Calculated properties

1. MnLiSBr (space group Pmn2<sub>1</sub>), bands: r2scan, kelvin: 600: r2SCAN+DMFT on the frontier bands at 600 K, paramagnetic calculated electronic gap of the paramagnetic phase from dynamical mean-field theory applied to the frontier bands 4.5 eV, long-time local moment m<sub>z</sub> (frontier-band DMFT, PM phase) 5 Bohr magnetons
2. VBaO<sub>3</sub> (space group Pm-3m): r2SCAN+DMFT on the frontier bands at 600 K, paramagnetic calculated electronic gap of the paramagnetic phase from dynamical mean-field theory applied to the frontier bands 0.0 eV, long-time local moment m<sub>z</sub> (frontier-band DMFT, PM phase) 0.3 Bohr magnetons